Nb1 O8 Sc2 Ta1 [P1, no. 1] | DFT (r2SCAN) | electron effective mass 3.45 electron masses
Ba2TiSnO6 [P4/mmm] | DFT (LDA) | electron effective mass 0.40 electron masses
Sb2 Se2 Te1, sheet, -0.8% biaxial strain in its plane | GLLB-SC | electron effective mass 0.15 electron masses
Ca1 I6 Pb2 [P3m1, no. 156], -0.75% biaxial strain in the (0001) plane | PBE+D3(BJ) | electron effective mass 0.34 electron masses
B6P5N [Cm], +1.5% shear strain between [100] and [010] | DFT (r2SCAN) (remark: doubtful) | electron effective mass 0.39 electron masses
Al2 O6 Sc1 Y1 [P-3m1, no. 164], on the lattice of YLuAl2O6 | revTPSS | electron effective mass 0.39 electron masses
K1 La1 O6 Zr2 [Amm2, no. 38] | DFT-PBEsol (remark: doubtful) | electron effective mass 0.70 electron masses
Nb2 O10 P1 Ta1 [Pm, no. 6] | DFT (r2SCAN) (remark: doubtful) | electron effective mass 1.39 electron masses
BiNbO4 [Cmmm] | DFT (LDA) | electron effective mass 0.53 electron masses
Ge1 Mg2 O6 Ti1 [R3, no. 146] | DFT (LDA) (remark: doubtful: the differences between the cells may be largely numerical noise or rounding) | electron effective mass 1.39 electron masses
Cs1 F1 Ge1 I2 [P4/mmm, no. 123] | rev-vdW-DF2 | electron effective mass 0.13 electron masses
Br3 Cl3 Cs2 Pb2 [P-4m2, no. 115], at 4 GPa | PBE+D3 | electron effective mass 0.26 electron masses
lithium manganese arsenate [I-4, no. 82] | mBJ | electron effective mass 0.66 electron masses
MgCdZn2S4 [Amm2], +1.2% biaxial strain in the (010) plane | WC | electron effective mass 0.16 electron masses
low quartz (silica), at 3 GPa | GLLB-SC | electron effective mass 0.52 electron masses; vs lab value: SiO2 (amorphous): electron mass 0.5 m_e (film, tunnelling effective mass, thermally grown thin oxide, Fowler-Nordheim tunnelling)
C5 Pb1 Si4 [R3m, no. 160] | GFN1-xTB (tight binding) | electron effective mass 0.43 electron masses
LiBaLaTeO6 [F-43m] | DFT (r2SCAN) (remark: doubtful) | electron effective mass 2.13 electron masses
sodium hydrosulfide [Pbcm, no. 57] | DFT-PBEsol | electron effective mass 0.33 electron masses
Pt1 S8 Sn1 Zr2 [C2/m, no. 12], +2.4% biaxial strain in the (100) plane | DFT-PBE (remark: doubtful) | electron effective mass 0.47 electron masses
Mg2 S1 Te1 [P4/mmm, no. 123], at 8 GPa | DFT-PBEsol | electron effective mass 0.27 electron masses
Ge1 S1 Se1 [P3m1, no. 156] | r²SCAN+D3(BJ) | electron effective mass 0.35 electron masses
HfSnO4 [P-3m1] | DFT (LDA) | electron effective mass 0.43 electron masses
Ca2 O6 Sn1 Ti1 [P4/mmm, no. 123] | mBJ (remark: doubtful) | electron effective mass 0.86 electron masses
O6 Pb1 Pt2 Sr1 [P-6m2, no. 187] | DFT (r2SCAN) (remark: doubtful) | electron effective mass 0.75 electron masses